- Ru₇MnSi₄ (space group #9), pair in the far arrangement: DFT-LDA density of states within about 0.4 eV of the Fermi level 0.803 states/eV per atom, spin polarisation near the Fermi level -2.08 %, net spin moment of the cell 4.664 μB, largest spin moment on one atom 2.301 μB
- RbKAu2S2 (space group Amm2), Ag substituting for Au, 25% Ag: PBEsol+D3 calculated widest gap near the Fermi level 1.943 eV, calculated gap between filled and empty levels 1.943 eV